{"formula": "rhombohedral Au₅Sn", "sg": "R32, #155", "case": "beryllium-on-tin substitution (Be_Sn), 1/4 substitution", "xc": "DFT-r2SCAN", "remark": "doubtful", "substitution energy [eV]": 0.22}
{"formula": "hexagonal Hf₃Zr₃In", "sg": "P6₃/m, #176", "case": "germanium-on-indium substitution (Ge_In), 1/4 substitution", "xc": "DFT-r2SCAN", "lattice constant a [Å]": 8.404, "lattice constant c [Å]": 5.102, "mean distance from the doped site to its 12 nearest neighbours [Å]": 3.065, "change in volume per atom [%]": -1.338}
{"formula": "trigonal Na₂TeF₆", "sg": "P312, #149", "xc": "DFT-PBEsol", "remark": "doubtful", "mean electron mass [m_e]": 1.61}
{"formula": "orthorhombic MgB₄", "sg": "Pnma, #62", "case": "silver-on-magnesium substitution (Ag_Mg), 1/8 substitution", "xc": "DFT-PBEsol", "substitution energy [eV]": 2.18}
{"formula": "rhombohedral CoAg₂Al₂", "sg": "R3m, #160", "xc": "DFT-PBEsol", "elastic constant C13 [GPa]": 72.47, "elastic constant C33 [GPa]": 220.2, "elastic constant C44 [GPa]": 31.79, "largest spin moment on one atom [μB]": 1.002, "Poisson's ratio (Hill average)": 0.350, "longitudinal speed of sound in a polycrystal [km/s]": 4.906}
{"formula": "Ta3AlC2", "sg": "P63/mmc", "xc": "TM", "density of states within about 0.4 eV of the Fermi level [states/eV per atom]": 0.186}
{"formula": "rhombohedral PbSnO₃", "sg": "R3̄c, #167", "case": "silicon-on-tin substitution (Si_Sn), 1/6 substitution", "xc": "DFT-r2SCAN", "lattice constant a [Å]": 5.691, "lattice constant c [Å]": 13.84, "mean distance from the doped site to its 6 nearest neighbours [Å]": 1.843, "change in volume per atom [%]": -4.143}
{"formula": "hexagonal LaY₂In₆ (101̄0)", "sg": "P6/mmm, #191", "case": "7.4 Å thin film", "xc": "MS-PBEl", "remark": "doubtful: it includes the strain energy of another functional's geometry", "surface energy [J/m2]": 0.77}
{"formula": "hexagonal ZrNi₃Ge₂ (101̄0)", "sg": "P6₃/mmc, #194", "case": "10.3 Å thin film", "xc": "DFT-HSE06", "density of states within about 0.2 eV of the Fermi level [states/eV per atom]": 0.500}
{"formula": "SrCa2WN4", "sg": "Pmn21", "case": "Ba substituting for Sr, 1 in 4", "xc": "BLYP", "calculated widest gap near the Fermi level [eV]": 2.808, "calculated gap between filled and empty levels [eV]": 2.808}
{"formula": "tetragonal FeCo₂Ga₄", "sg": "I4/mmm, #139", "xc": "BEEF-vdW", "remark": "doubtful: the run may have ended in a false, metastable or unconverged electronic or spin state", "net moment [μB/atom]": 0.00}
{"formula": "monoclinic BaSn₂Te₃ (001)", "sg": "C2/c, #15", "case": "8.7 Å thin film", "xc": "DFT-HSE06", "mean distance to the nearest neighbour [Å]": 3.011, "distance between the film's outermost nuclei [Å]": 7.112, "shortest distance between two atoms [Å]": 2.893}
{"formula": "Nb5Ge3", "sg": "Fmmm", "case": "Be substituting for Ge (10-fold site), 1 in 12", "xc": "PET-OMAD-S (machine-learned potential)", "substitution energy [eV]": 1.56}
{"formula": "monoclinic PbC₂N₂S₂", "sg": "C2/c, #15", "case": "neutral nitrogen vacancy (V_N), 28 atoms per supercell", "xc": "DFT-PBEsol", "remark": "doubtful", "calculated widest gap near the Fermi level [eV]": 1.183}
{"formula": "tetragonal Sr₂H₂BrI", "sg": "P4mm, #99", "case": "tellurium-on-iodine substitution (Te_I), 1/8 substitution", "xc": "DFT-r2SCAN", "remark": "doubtful", "largest spin moment on one atom [μB]": 0.594}
{"formula": "rhombohedral Sc₄C₂F", "sg": "R3̄m, #166", "case": "neutral scandium vacancy (V_Sc) (6-fold site), supercell size: 28 atoms, reference: pure elements", "xc": "DFT-PBEsol", "defect formation energy [eV]": 3.00}
{"formula": "trigonal ScHf₂N₃ (101̄0)", "sg": "P3̄m1, #164", "case": "5.5 Å thin film", "xc": "r2SCAN+SOC", "remark": "doubtful: it includes the strain energy of another functional's geometry", "surface energy [J/m2]": 3.06}
{"formula": "monoclinic WCl₄", "sg": "C2/m, #12", "case": "tellurium-on-chlorine substitution (Te_Cl) (site 1 of 3), 1/24 substitution", "xc": "OFR2", "remark": "doubtful: it includes the strain energy of another functional's geometry", "substitution energy [eV]": 1.16}
{"formula": "PdNi4S8", "sg": "F-43m", "case": "(001) surface, 14.2 Å film", "xc": "TASK", "density of states within about 0.2 eV of the Fermi level [states/eV per atom]": 0.489}
{"formula": "tetragonal Mn₂CrCGe (100)", "sg": "I4/mcm, #140", "case": "7.8 Å thin film", "xc": "DFT-HSE06", "density of states within about 0.2 eV of the Fermi level [states/eV per atom]": 0.261, "spin polarisation near the Fermi level [%]": 15.94, "largest spin moment on one atom [μB]": 3.266}
{"formula": "trigonal Ca₂SnTe₃ (112̄0)", "sg": "P3̄m1, #164", "case": "8.9 Å thin film", "xc": "DFT (LDA)", "ionization energy [eV]": 4.70}
{"formula": "ZrS", "sg": "P4/nmm", "case": "Ti substituting for Zr, 1 in 16", "xc": "DFT-r2SCAN", "substitution energy [eV]": 0.53}
{"formula": "tetragonal Ca₂AsH (100)", "sg": "P4/nmm, #129", "case": "8.7 Å thin film", "xc": "r2SCAN+rVV10", "surface energy [J/m2]": 0.79}
{"formula": "monoclinic Ba₂Ca₃Ag₂ (110)", "sg": "C2/m, #12", "case": "8.4 Å thin film", "xc": "HSE12s", "work function [eV]": 2.55}
{"formula": "AgBrCl", "case": "neutral chlorine vacancy (V_Cl) in a sheet, 36 atoms per supercell", "xc": "HSEsol", "remark": "doubtful: the run may have ended in a false, metastable or unconverged electronic or spin state", "work function [eV]": 6.75}
{"formula": "wurtzstannite Cu₂ZnSiSe₄", "case": "carbon-on-silicon substitution (C_Si), 1/4 substitution", "xc": "MACE-MPA-0 (machine-learned potential)", "substitution energy [eV]": 3.83}
{"formula": "monoclinic Mg₃Pb₄Se₇ (100)", "sg": "C2/m, #12", "case": "8.3 Å thin film", "xc": "vdW-DF2", "electron affinity [eV]": 4.35}
{"formula": "rhombohedral CoCuAl₃", "sg": "R3m, #160", "case": "neutral cobalt vacancy (V_Co), supercell size: 35 atoms, reference: pure elements", "xc": "SevenNet-l3i5 (machine-learned potential)", "defect formation energy [eV]": 1.01}
{"formula": "tetragonal BaGaAlTe₄ (100)", "sg": "P4/nbm, #125", "case": "16.8 Å thin film", "xc": "rev-vdW-DF2", "calculated band gap [eV]": 1.27}
{"formula": "Cu3AgZn2Ge2Se8", "sg": "C2", "xc": "PET-OMat-S (machine-learned potential)", "volume [Å³/atom]": 23.3}
{"formula": "monoclinic SrBi₂O₄", "sg": "C2/m, #12", "case": "magnesium-on-bismuth substitution (Mg_Bi) (site 2 of 2), 1/8 substitution", "xc": "rVV10", "calculated widest gap near the Fermi level [eV]": 1.848, "calculated gap between filled and empty levels [eV]": 0.274}
{"formula": "rhombohedral GeSb₂Te₄", "sg": "R3m, #160", "case": "magnesium-on-germanium substitution (Mg_Ge), Mg doping level: 25%", "xc": "LAK", "calculated widest gap near the Fermi level [eV]": 0.305, "calculated gap between filled and empty levels [eV]": 0.305}